{"formula": "gas-phase dissociation SiPhF3⁺ → SiF3⁺ + Ph", "xc": "ωB97M-V//ωB97X-D3(BJ)", "remark": "not checked against measurements", "D(0 K) [eV]": 4.34}